First-principles data

| crystal | symmetry | theory | electron effective mass [m_e] |
|---|---|---|---|
| PtC4O2N2H10Cl2 | No. 2 | r²SCAN+rVV10 | 3.30 |
| Li2LaCeSe4 | No. 10 | r²SCAN+rVV10 | 0.75 |
| Ca3AlTi2Si3O14F | No. 2 | r2SCAN | 2.20 |
| C14H20MnN2O10 | No. 2 | r²SCAN+rVV10 | 3.40 |
| BaAgAuSnSe4 | No. 5 | r²SCAN+rVV10 | 0.36 |
| Rb3CeY2S6 | No. 12 | r²SCAN+rVV10 | 0.71 |
| K2C6O4Br2·2H2O | No. 14 | r²SCAN+rVV10 | 27.00 |
| SrIn2(P2O7)2 | No. 15 | r2SCAN | 0.54 |